Calculated properties

the reaction Ru(cymene)(chd)* → Ru(cyclo[C(C(CH3)2)CHCHC(CH3)CHCH])(chd)* + H* on Ru(0001) precovered with 5.0 H per nm² (1.59 nm² cell, chd: 1,3-cyclohexadiene, cymene: p-cymene) was studied in harmonic transition-state theory on optB88-vdW//rev-vdW-DF2 (remark: the same calculation in rev-vdW-DF2 missed its lab check on clean surfaces' barriers; the search may have missed a lower arrangement of the layer; any barrier to entering the layer is left out; may be too fast, as any rise to the separated fragments isn't counted), where its common logarithm of the reaction probability per surface collision from the gas phase at 300 °C, layer blocking not included equals 0.0.

Within harmonic transition-state theory on rev-vdW-DF2, RhCl(CO)$_2$* dissociation to Rh(CO)$_2$* + Cl* on Cl/Rh(111) with an initial coverage of 6.0 Cl atoms/nm² (slab cell with a surface area of 1.01 nm²) (remark: this method missed its lab check on clean surfaces' barriers; any barrier to entering the layer is left out; no saddle, and the path may rise further; may be too fast, as any rise to the separated fragments isn't counted) is found to have a common logarithm of the reaction probability per surface collision from the gas phase at 300 °C, layer blocking not included of -4.5.

the surface reaction CH$_3$OH(a) → CH$_3$(a) + OH(a) on (Sc,Si)-terminated ScSi(010) in the c < a < b axis convention was studied in harmonic transition-state theory on RPBE//rev-vdW-DF2, where its log10 of the reactive uptake coefficient per gas-surface collision at T = 300 °C equals -6.9.

the loss of one H atom from adsorbed HCOOH to the Mo(110) surface, leaving HCOO* and H*, at an oxygen precoverage of 6.2 atoms per nm² (slab cell with a surface area of 1.12 nm²) was studied in harmonic transition-state theory on RPBE//rev-vdW-DF2 (remark: the barrier may be too high, as the path starts above the reactants' lowest state; any barrier to entering the layer is left out), where its common logarithm of the reaction probability per surface collision from the gas phase at 300 °C, layer blocking not included equals -4.3.

Within harmonic transition-state theory on optB88-vdW//rev-vdW-DF2, the reaction Cu(dmap)2* → Cu(dmap)* + dmap* on Al-terminated θ-CuAl2(001) precovered with 15.9 Al per nm² (1.83 nm² cell, dmap: 1-dimethylamino-2-propoxide) (remark: the same calculation in rev-vdW-DF2 missed its lab check on clean surfaces' barriers; the surface itself rearranges; may be too fast, as any rise to the separated fragments isn't counted) is found to have a log10 of the reactive uptake coefficient per gas-surface collision at T = 300 °C of 0.0.

the reaction Ni(iPr-dad)2* → Ni(CH3CH(CH3)NCHCHNC(CH3)CH3)(iPr-dad)* + H* on Al/Ni-terminated NiAl(110) precovered with 12.2 Al per nm² (1.64 nm² cell, iPr-dad: 1,4-diisopropyl-1,4-diazabutadiene) was studied in harmonic transition-state theory on RPBE//rev-vdW-DF2 (remark: may be too fast, as any rise to the separated fragments isn't counted), where its log10 of the reactive uptake coefficient per gas-surface collision at T = 300 °C equals -16.7.

Within harmonic transition-state theory on rev-vdW-DF2, the reaction Ru(acac)2(CO)2* → Ru(acac)2(CO)* + CO* on Al-terminated RuAl(100) precovered with 1.9 acac per nm² (1.61 nm² cell, acac: acetylacetonate) (remark: this method missed its lab check on clean surfaces' barriers; the barrier may be too high, as the path starts above the reactants' lowest state; the saddle has no imaginary mode on a rigid slab; any barrier to entering the layer is left out; may be too fast, as any rise to the separated fragments isn't counted) is found to have a common logarithm of the reaction probability per surface collision from the gas phase at 300 °C, layer blocking not included of 0.0.

the loss of one H atom from adsorbed H$_2$O to the Ir(111) surface, leaving OH* and H*, at an oxygen precoverage of 5.8 atoms per nm² (slab cell with a surface area of 1.03 nm²) was studied in harmonic transition-state theory on optB88-vdW//rev-vdW-DF2 (remark: the same calculation in rev-vdW-DF2 missed its lab check on clean surfaces' barriers; any barrier to entering the layer is left out), where its common logarithm of the reaction probability per surface collision from the gas phase at 300 °C, layer blocking not included equals -5.2.

Within harmonic transition-state theory on RPBE//rev-vdW-DF2, the surface reaction SiHI$_3$_ads → SiHI$_2$_ads + I_ads on single-crystal Cu(111) (remark: it probably has a faster way to split; a reactant or product has no intact minimum) is found to have a log10 of the reactive uptake coefficient per gas-surface collision at T = 300 °C of -10.7.

the reaction SiClI3* → SiI3* + Cl* on Si-terminated TiSi(210) (axes b < c < a) was studied in harmonic transition-state theory on r²SCAN+rVV10//rev-vdW-DF2 (remark: the same calculation in rev-vdW-DF2 missed its lab check on barriers; an earlier saddle may be higher; it probably has a faster way to split; no saddle was found on the path), where its log10 of the reactive uptake coefficient per gas-surface collision at T = 300 °C equals 0.0.

the reaction AlH3(N(CH3)3)* → AlH2(N(CH3)3)* + H* on Al/Sc-terminated Al3Sc(111) precovered with 10.3 Sc per nm² (slab cell with a surface area of 1.16 nm²) was studied in harmonic transition-state theory on r²SCAN+rVV10//rev-vdW-DF2 (remark: the same calculation in rev-vdW-DF2 missed its lab check on clean surfaces' barriers; the saddle has no imaginary mode on a rigid slab; may include the slab's own magnetism; may be too fast, as any rise to the separated fragments isn't counted), where its log10 of the reactive uptake coefficient per gas-surface collision at T = 300 °C equals 0.0.

Within harmonic transition-state theory on r²SCAN+rVV10//rev-vdW-DF2, the decomposition of adsorbed SiI$_3$N(C(CH$_3$)(NCH$_3$))(CH$_3$) to adsorbed Me-amd and SiI$_3$ on Si-terminated MnP-type RhSi(011) (lattice parameters b < a < c) (Me-amd: N,N'-dimethylacetamidinate) (remark: the same calculation in rev-vdW-DF2 missed its lab check on barriers; only an estimate, as no saddle converged; a reactant or product has no intact minimum; further bonds break past the saddle) is found to have a log10 of the reactive uptake coefficient per gas-surface collision at T = 300 °C of -0.1.